DFT results

| Crystal | Symmetry | System | Method | Density of electronic states g(E) within roughly 0.4 eV on either side of the Fermi level [states/eV per atom] |
|---|---|---|---|---|
| Cr2NbMoN4 | P3m1 | C(N) center (next to 3 Cr and 3 Nb), 1 of 16 replaced | AM05 | 0.507 |